Computed values

[PBE] cubic SrZrO₃, Zr-site In (In_Zr), substituted fraction x = 1/8 (remark: doubtful): substitution energy = 7.62 eV
[PW91] Li₂GaPTe (P4/mmm, no. 123), P-site Ge (Ge_P), substituted fraction x = 1/5 (remark: doubtful: it includes the strain energy of another functional's geometry): substitution energy = 1.08 eV
[PET-OMat-S (machine-learned potential)] SnGe₆Pb (P3m1, no. 156), Ge-site Ga (Ga_Ge) (site 4 of 6), substituted fraction x = 1/24: substitution energy = -0.04 eV
[r²SCAN] KH2PO3Te (Cm), Ge substituting for P, 1 in 4: substitution energy = 1.64 eV
[r²SCAN] OsSe₂ (Pa3̄, no. 205), Se-site Br (Br_Se), substituted fraction x = 1/16 (remark: doubtful: it includes the strain energy of another functional's geometry): substitution energy = 1.27 eV
[LDA] gamma-CuI (F-43m), Te substituting for I, 1 in 16 (remark: doubtful: it includes the strain energy of another functional's geometry): substitution energy = 0.90 eV
[MACE-MPA-0 (machine-learned potential)] MoAlB MAB phase, Al-site Cd (Cd_Al), substituted fraction x = 1/10: substitution energy = 1.83 eV
[SevenNet-0+D3(BJ) (machine-learned potential)] CdZn₅STe₅ (P3m1, no. 156), Cd-site In (In_Cd), substituted fraction x = 1/4: substitution energy = 0.00 eV
[r2SCAN+rVV10] Zr₃Nb₂Ga₃ (P6₃/mcm, no. 193), Ga-site Cd (Cd_Ga), substituted fraction x = 1/12 (remark: doubtful: it includes the strain energy of another functional's geometry): substitution energy = 2.06 eV
[r²SCAN] Ga₄AlN₃P₂ (Cm, no. 8), N-site C (C_N) (next to 3 Al and 1 Ga), substituted fraction x = 1/9: substitution energy = 1.95 eV
[PBE] Pb₆SeTe₅ (P1̄, no. 2), Te-site Sb (Sb_Te) (site 2 of 3), substituted fraction x = 1/10: substitution energy = 1.34 eV
[PBE+D3] BaSrF₂Cl₂ (Imma, no. 74), Cl-site S (S_Cl) (9-fold site), substituted fraction x = 1/8 (remark: doubtful: it includes the strain energy of another functional's geometry): substitution energy = 3.27 eV